Calculated properties

Q: What does r²SCAN give for PdPt5Sn8 in P2/m, no. 10 (remark: doubtful: it includes the strain energy of another functional's geometry)?
A: The E_mix (ref. Pt3Sn4 and Pd3Sn4, both R-3m) is -6.193 meV/atom.

Task: estimate the MACE-MPA-0 (machine-learned potential) result for Pd2PtSn4 in C2/m, no. 12.
Answer: E_mix (ref. Pt3Sn4 and Pd3Sn4, both R-3m) 0.214 meV/atom